Computed values

crystal & system & method & remark & result \\
\hline
bare Mo(110) surface & reaction PhSH → SPh* + H* (by S-H scission; PhSH = benzenethiol), slab cell with a surface area of 1.12 nm² & RPBE//r²SCAN+rVV10 & not checked against measurements & reaction energy (from the separated reactants to the adsorbed products) -3.05 eV \\
decomposition of surface-bound SiCl(CH3)2 to surface-bound Si(CH3)2 and chlorine adatom on Ru(0001) & - & optB88-vdW//rev-vdW-DF2 & not checked against measurements & reaction energy (each species adsorbed separately) -0.55 eV \\
H-covered Si(001)-2×1, with its top layer of Ge & reaction H* + H* → H2(g) (recombinative desorption; both atoms leave one Ge atom) with both atoms from the first of two neighbouring top atoms that aren't dimerised (GeH-H and GeH-H), 2.36 nm² cell & r²SCAN+rVV10 & not checked against measurements & reaction energy (to the separated products) 0.94 eV; reaction energy (to the adsorbed products, before desorption) 1.16 eV \\
a-Si3N4 with an areal density of 4.3 per nm² for NH2 and 4.3 per nm² for NH & reaction [C5H7O2]* + Hf(NO3)4 → NO3* + [C5H7O2]Hf(NO3)3 at a full inhibitor layer of acetylacetone (enol) (bound by Hacac + NH2* → C5H7O2* + NH3; 3.4 per nm²), slab cell with a surface area of 1.16 nm² & HSE06-D3(BJ)//r²SCAN+rVV10 & not checked against measurements; its edge-sharing tetrahedra may be unusually reactive; one patch of a glass that a learned potential made; the slab has a lower form & reaction energy (from the separated reactants to the adsorbed products) -0.37 eV; reaction energy (from the separated reactants to the separated products) -0.48 eV \\
amorphous Si2N2O with 1.7 NH2, 3.4 OH and 3.4 NH per nm² & etch step (*NH)2(*O)SiF + HF(g) + NH3(g) → (*NH)(*O)SiF2 + *NH2 + NH3(g) (HF breaking the Si-N back bond, with NH3 as the proton's relay), at the Si that starts bonded to F at 1.59, O at 1.64, N at 1.69 and N at 1.71 Å, whose 1.71 Å bond breaks, 1.18 nm² cell & rev-vdW-DF2//r²SCAN+rVV10 & not checked against measurements; its edge-sharing tetrahedra may be unusually reactive; one patch of a glass that a learned potential made; one site of one small amorphous model; the surface is metastable, as it has a lower form & reaction energy (from the separated reactants to the separated products) -1.15 eV; reaction energy (from the separated reactants to the adsorbed products, before desorption) -1.53 eV; desorption energy of the gaseous product 0.38 eV \\
reaction Zn(Me-amd)(C2H5)* → Zn(C2H5)* + Me-amd* on Ir(111) & Me-amd: N,N'-dimethylacetamidinate & rev-vdW-DF2 & this method puts whole depositions too far uphill & reaction energy (each species adsorbed separately) -0.55 eV \\
Si(100)-(2×1) passivated with one Cl per dimer atom (two per dimer) & etch step (*Si)SiCl3 + HCl(g) → *SiH + SiCl4(g) (HCl breaking the last Si-Si back bond; once the site has reacted with 2 HCl), A = 1.18 nm² per surface cell & ωB97M-V//r²SCAN+rVV10 & not checked against measurements; includes the strain of a crowded layer; other bonds change too & reaction energy (from the separated reactants to the separated products) -1.40 eV; reaction energy (from the separated reactants to the adsorbed products, before desorption) -1.86 eV; desorption energy of the gaseous product 0.46 eV \\
step in which adsorbed RhH(CO)2 and adsorbed H react to give adsorbed Rh(CO)2 and adsorbed H2 on Rh(111) & - & rev-vdW-DF2 & this method puts whole depositions too far uphill & reaction energy (each species adsorbed separately) 0.44 eV \\
bare Cu(111) surface & reaction C4H10N* + H2 → BuNH2 + H* at a full inhibitor layer of butylamine (bound by BuNH2 → C4H10N* + ½ H2; 6.1 per nm²), slab cell with a surface area of 1.48 nm² & RPBE//r²SCAN+rVV10 & r2SCAN+rVV10 missed its lab check on layers' densities and losses & reaction energy (from the separated reactants to the adsorbed products) -0.42 eV; reaction energy (from the separated reactants to the separated products) -1.58 eV; reaction energy (from the separated reactants to the separated products, with the surface annealed) -1.69 eV; desorption energy of the gaseous product -1.17 eV \\
the reaction CHCHCHCHCH* → CHCHCHCHC* + H* on W(110) & - & r²SCAN+rVV10//rev-vdW-DF2 & not checked against measurements & reaction energy (each species adsorbed separately) -0.68 eV \\
clean TiN(100) & reaction HfCp(OMe)3 → Hf(C5H5)(OMe)2* + OMe* (HfCp(OMe)3 = (cyclopentadienyl)trimethoxohafnium), slab cell with a surface area of 1.16 nm² & r²SCAN+rVV10 & not checked against measurements & reaction energy (from the separated reactants to the adsorbed products) -2.68 eV \\
amorphous SiO2 with 4.1 OH/nm² & reaction [C2H3O2]* + Hf(NMe2)4 → NMe2* + [C2H3O2]Hf(NMe2)3 (Hf(NMe2)4 = tetrakis(dimethylamido)hafnium) at a full inhibitor layer of acetic acid (bound by AcOH + OH* → C2H3O2* + H2O; 3.4 per nm²), less one molecule per cell,, slab cell with a surface area of 1.45 nm² & HSE06-D3(BJ)//r²SCAN+rVV10 & not checked against measurements; one patch of a glass that a learned potential made; the slab has a lower form & reaction energy (from the separated reactants to the adsorbed products) -1.50 eV; reaction energy (from the separated reactants to the separated products) -0.59 eV \\
reaction Cu(P(CH3)3)(acac)* → Cu(acac)* + P(CH3)3* on Al-terminated θ-CuAl2(001) & acac: acetylacetonate & optB88-vdW//rev-vdW-DF2 & this method puts whole depositions too far uphill; a bond is so stretched that an adsorbate may be little more than its pieces; the surface itself rearranges & reaction energy (each species adsorbed separately) 0.03 eV \\
reaction Mo(OH)* → Mo* + OH* on Mo/Si-terminated tetragonal MoSi2(110) & - & rev-vdW-DF2 & this method puts whole depositions too far uphill & reaction energy (each species adsorbed separately) 0.62 eV \\
elementary step RuF2* → RuF* + F* on the Ru/Si-terminated (110) surface of RuSi in the CsCl structure type & - & optB88-vdW//rev-vdW-DF2 & this method puts whole depositions too far uphill & reaction energy (each species adsorbed separately) -0.89 eV \\
O atom transfer from adsorbed CH3CCHC(CH3)O to the Al-terminated RuAl(100) surface, leaving CH3CCHCCH3* & - & rev-vdW-DF2 & not checked against measurements & reaction energy (each species adsorbed separately) -0.39 eV \\
the reaction CH3NC(CH2)NCH2* → CH3NCCH2* + CH2N* on Si-terminated MnP-type RhSi(011) (axes b < a < c) & - & rev-vdW-DF2 & not checked against measurements & reaction energy (each species adsorbed separately) 0.10 eV \\
bare monoclinic ZrO2(-111) & etch step HCl(g) → Cl (on 1 Zr) + H (on 1 O) (HCl splitting its H-Cl bond, starting over Zr and O), 1.33 nm² cell & r²SCAN+rVV10 & not checked against measurements & reaction energy (from the separated reactants to the product) -2.06 eV \\
CHNH2(a) → CNH2(a) + H(a) on the Si-terminated (112) face of the tetragonal polymorph of WSi2 & - & RPBE//rev-vdW-DF2 & not checked against measurements; the surface itself rearranges & reaction energy (each species adsorbed separately) -0.12 eV \\
the reaction cyclo[C(CH2CH3)(SiCl)CHCHCHCH]* → cyclo[C(CH2CH3)(Si)CHCHCHCH]* + Cl* on Ni/Si-terminated NiSi(010) (axes b < a < c) & - & r²SCAN+rVV10//rev-vdW-DF2 & not checked against measurements & reaction energy (each species adsorbed separately) -0.10 eV \\
hydroxylated m-HfO2(-111) (2.3 terminal OH nm⁻², 2.3 bridging OH nm⁻²) & reaction O-H* + Si(nPr)Cl3 → O-Si(nPr)Cl2* + HCl (first ligand exchange), lateral cell area of 1.31 nm² & rev-vdW-DF2//r²SCAN+rVV10 & not checked against measurements & reaction energy (from the separated reactants to the separated products) -0.85 eV; reaction energy (from the separated reactants to the separated products, at the best site found) -0.90 eV; reaction energy (from the separated reactants to the adsorbed products, before desorption) -1.43 eV; desorption energy of the gaseous product 0.58 eV \\
the reaction SiCl2N(CH3)2* → N(CH3)2* + SiCl2* on Si-terminated NiSi2(111) & - & optB88-vdW//rev-vdW-DF2 & not checked against measurements & reaction energy (each species adsorbed separately) 0.18 eV \\
Si2Cl6(ads) → 2 SiCl3(ads) on Mo5Si3(110) with Si termination & - & RPBE//rev-vdW-DF2 & not checked against measurements & reaction energy (each species adsorbed separately) -0.77 eV \\
clean (10-10) surface of InN & reaction Be (adatom) + In (top layer) → Be (top layer) + In (adatom) (an adatom's exchange into the top layer), lateral cell area of 1.61 nm² & RPBE//r²SCAN+rVV10 & not checked against measurements; a carrier lies partly on the slab's underside & reaction energy -1.74 eV \\